NaOCN (R3m) was studied in DFT-HSE06, where its ε(0) equals 4. CsLuS2 (R-3m) was studied in r²SCAN+rVV10, where its ε(0) equals 11.